DFT results

| Formula | Case | Functional | Isotropic hyperfine parameter a for ¹¹B [MHz] | b(¹¹B) (A∥ = a + 2b) [MHz] | Nuclear quadrupole coupling constant of ¹¹B [MHz] | Local spin population from Voronoi analysis [electrons] |
|---|---|---|---|---|---|---|
| h-BN | Be_B-N_B complex, at the measured lattice, charge 0, spin 1/2, about Cs symmetry, nucleus: B with 3 N at 1.43 to 1.46 Å, 2.48 Å from the atom with the most spin | DD-PBE0 on HSE06 geometries | -3.90 | -1.66 | 3.40 | 0.032 |